Within HSE06 on r2SCAN+rVV10 geometries, a polar o-phase (Pca21) Hf0.5Zr0.5O2 (100) film with 6 layers of metal ions and vacuum on both sides (P ∥ c, alternating Hf/Zr planes, 4 H2O(ads)/26 Å² on each face) (remark: not checked against measurements; the bare film is only metastable; some molecules are loosely bound and turn easily; sensitive to the arrangement of H) is found to have a change in ionization potential relative to the bare film (from the bulk VBM, averaged over both surfaces) of -2.20 eV.
a free-standing (001) slab of tetragonal (P42/nmc) ZrO2 with 6 cation layers (orientation given for a 3.6 × 3.6 × 5.2 Å bulk cell, each surface carrying 2 adsorbed HF per 26 Å²) was studied in r2SCAN+rVV10 (remark: not checked against measurements; the bare film is only metastable; it may have no barrier to the lower form; sensitive to the arrangement of H; only metastable), where its change in ionization potential relative to the bare film (from the bulk VBM, averaged over both surfaces) equals -0.06 eV.